crystal; symmetry; system; theory; remark; substitution energy [eV]
chalcopyrite silver thioaluminate; I-42d, #122; Ir_Al, on 1 of 8 sublattice sites; LDA; doubtful: it includes the strain energy of another functional's geometry; 4.64
tetragonal strontium oxyorthosilicate (Sr3SiO5); I4/mcm, #140; K_Sr (8-fold site), on 1 of 12 sublattice sites; SevenNet-0 (machine-learned potential); -; 3.40